Computed values

1. CeY3S6 [P21/m]: PBEsol+SOC magnetic moment 0.08 μB per atom
2. beta-FeB [Pnma], (001) surface, 7.9 Å film: BLYP magnetic moment 0.81 μB per atom
3. BFO [#167]: MS-PBEl magnetic moment 0.99 μB per atom; vs experimental value: BiFeO3 (perovskite): saturation moment per atom 0.01 μB (in a saturating field, 5 K, weak ferromagnetism of canted antiferromagnet, epitaxial film, SQUID magnetometry)
4. Eu2PI(11-20) surface [#166], d_slab = 6.4 Å: PBEsol magnetic moment 3.50 μB per atom
5. FePt2Ni, (100) thin film, about 9 Å thick, with cobalt in place of the outermost iron: PBEsol magnetic moment 1.01 μB per atom
6. Co2Ni3Al2(110) surface [#12], d_slab = 9.8 Å: HSE06 (remark: doubtful: the run may have ended in a false, metastable or unconverged electronic or spin state) magnetic moment 0.70 μB per atom
7. CsVSe2(001) surface [#15], d_slab = 8.0 Å: HSE06 magnetic moment 0.50 μB per atom
8. MoInO4(010) surface [#65], d_slab = 6.8 Å: HISS magnetic moment 0.17 μB per atom
9. KCoCl3, (10-10) thin film, roughly 12 angstroms thick, using the ordered phase's crystallographic axes, outermost potassium atoms replaced by sodium: r2SCAN magnetic moment 0.60 μB per atom
10. cesium nickel tribromide(11-20) surface [#194], d_slab = 11.1 Å: PBEsol magnetic moment 0.40 μB per atom
11. Pt2FeNi2Si2 [#12]: HSE06 magnetic moment 0.43 μB per atom
12. tetragonal Heusler MnRh2Sb(100) surface, d_slab = 8.2 Å: r2SCAN+rVV10 magnetic moment 1.15 μB per atom